When Mn substituting for Al at the (211) twin boundary in θ-CuAl2 (1.36 solute atoms per nm²) is calculated with r²SCAN (remark: may include another fault beside the boundary), the shortest Mn-Al distance is 2.62 Å, the shortest Mn-Cu distance is 2.63 Å, the expansion normal to the boundary, relative to the clean one is 0.00 Å and the magnetic moment of the Mn solute is 3.68 μB.